Calculated properties

| Crystal | Space group | Case | Method | Result | expt. |
|---|---|---|---|---|---|
| Mg2CdZnS4 | R-3m | - | DFT-PBEsol | softest optical mode frequency at q = 0 (negative if unstable) 70.51 1/cm; orientationally averaged electronic relative permittivity εr,∞ 7.121; static refractive index n(0) averaged over directions 2.669 | - |
| Y12Co5Bi | Immm | - | DFT-PBE | maximum spin magnetic moment on a single atom 0.180 μB | - |
| α-ZrSi | - | - | vdW-DF-cx | computed bandgap 0.0 eV | band gap = 0 eV (B27, metallic, no gap) |
| InAg3O2 | Cmce | - | DFT-PBEsol | atomic volume 19 Å3/atom | - |
| Sc3PbC | Pm-3m | - | RPBE | atomic volume 20 Å3/atom | - |
| WC | P-6m2 | using the NbC cell parameters | WC | mean density of states in a window of roughly ±0.2 eV centred on EF 0.177 states/eV per atom; average band velocity magnitude at EF 4.651 10⁵ m/s | - |
| MgCdZnO3 | Cm | - | DFT-PBEsol | effective mass of electrons 0.18 m₀ | - |
| Nb5P6 | P63/mcm | - | MACE-MPA-0 (machine-learned potential) | atomic volume 16 Å3/atom | - |
| TiTaSiGe | Pmmm | ε_biax = -2% in the (010) plane | WC | atomic volume 15 Å3/atom | - |
| TiMo4Cr3N8 | P3m1 | ε_biax = -4.5% in the (0001) plane | DFT-PBEsol | mean density of states in a window of roughly ±0.4 eV centred on EF 0.465 states/eV per atom; strain energy 91.49 meV/atom; average in-plane stress (tensile positive) -38.58 GPa | - |
| InGa2Al3N6 | P3m1 | - | DFT-r2SCAN | effective mass of electrons 0.27 m₀ | - |
| TaPtGe | P4/nmm | at 2 GPa | LDA (VWN) | mean density of states in a window of roughly ±0.2 eV centred on EF 0.675 states/eV per atom | - |
| Ga2AlSbN2As2 | P3m1 | - | MACE-MPA-0 (machine-learned potential) | G_Hill 18.77 GPa; modulus of elasticity (Hill average) 51.06 GPa; C11 87.76 GPa; C12 50.14 GPa; C13 41.07 GPa; C33 108.3 GPa | - |
| Ti2NBr | P-6m2 | ε_biax = +2% in the (0001) plane | PET-OMat-S (machine-learned potential) | strain energy 10.85 meV/atom; average in-plane stress (tensile positive) 6.048 GPa | - |
| In2Ga2AlAs5 | F222 | ordering with Imm2 symmetry, 0% of pairs unlike | MACE-MPA-0 (machine-learned potential) | atomic volume 26 Å3/atom | - |
| PtO2 | Fm-3m | - | vdW-DF-cx | E_f -0.4 eV atom⁻¹ | PtO2 (phase not stated): formation enthalpy = -0.46287 eV/atom (298 K) |
| Al6NP2As3 | P3m1 | - | GFN1-xTB (tight binding) | atomic volume 20 Å3/atom | - |
| TaNb2WO8 | P-1 | uniaxial [010] strain of -3% | PET-OMat-S (machine-learned potential) | atomic volume 12 Å3/atom | - |
| InGa2SbBi2 | P3m1 | ε_biax = -0.75% in the (0001) plane | r2SCAN+D3(BJ) | mean density of states in a window of roughly ±0.2 eV centred on EF 0.036 states/eV per atom; strain energy 1.143 meV/atom; average in-plane stress (tensile positive) -0.701 GPa | - |
| Ti2SiGe | Pmmm | - | PET-MAD-S 1.6 (machine-learned potential) | atomic volume 15 Å3/atom | - |
| LuAlSi2O7 | C2/c | - | mBJ | hole effective mass mh* harmonically averaged over directions 3.506 m₀ | - |
| InGaTe3 | P63/mmc | - | DFT-r2SCAN | computed bandgap 0.0 eV | - |
| ScAlN2 | C2/m | +0.8% biaxial strain in the (010) plane | DFT-PBEsol | static dielectric constant 45 | - |
| CuO | P42/mmc | at 4 GPa | DFT-PBE | relative volume change -2.360 % | - |